[DFT (r2SCAN)] interstitial C at the Σ9 (221)[1-10] symmetric tilt grain boundary in CsCl-type RuAl, most stable interstitial site, one solute atom per 0.80 nm² (remark: not checked against measurements): ΔE_seg (bulk interstitial reference in RuAl, negative = segregation favored) = -0.97 eV